Simulation summary

We ran r2SCAN on the Cr$_{2}$P$_{3}$W(11$\bar{2}$0) surface (P$\bar{6}$m2) (4.7 Å thick film) (remark: doubtful) and found that its density of states within about 0.2 eV of the Fermi level is 0.517 states/eV per atom.
When the Ge$_{3}$Si$_{2}$Sn(010) surface (Imm2) (hydrogen-terminated film, 6.1 Å thick) is calculated with PBE, the calculated band gap is 0.9 eV.
When CoMoPtRuSi$_{8}$ (P2/m) is calculated with r2SCAN, the density of states within about 0.4 eV of the Fermi level is 0.374 states/eV per atom.
We ran LDA on LiRuGa4 (P4/mmm) and found that its density of states within about 0.4 eV of the Fermi level is 0.365 states/eV per atom.
When the GeNbScSi(010) surface (Pmc2$_{1}$) (10.4 Å thick film) is calculated with PBEsol, the work function is 4.2 eV.
We ran r²SCAN+SOC on a (10-10) film of CaLi$_{2}$ (thickness ≈ 11 Å, Sr substituted for the outermost Ca) and found that its work function is 2.5 eV.
We ran PBE on the (110) surface of BSb (F-43m) (7.5 Å film) and found that its electron affinity is 4.5 eV.
We ran PBEsol on Al6PAs5 (Pm) and found that its mean electron effective mass is 0.31 electron masses.
We ran PBE on CuRh$_{3}$ (Pm$\bar{3}$m) and found that its formation energy is 0.1 eV per atom.
When a (001) film of CTa (thickness ≈ 11 Å, V substituted for the outermost Ta) is calculated with PBEsol, the density of states within about 0.2 eV of the Fermi level is 0.455 states/eV per atom.
When the ordered Si$_{1.5}$Sn$_{0.5}$C(11$\bar{2}$0) surface (P3m1) (3.5 Å thick film) is calculated with PBE, the mean distance to the nearest neighbour is 1.917 Å, the distance between the film's outermost nuclei is 2.955 Å and the shortest distance between two atoms is 1.351 Å.
When the Ca$_{2}$ClSb(11$\bar{2}$0) surface (P3m1) (9.2 Å thick film) is calculated with PBEsol, the electron affinity is 2.8 eV.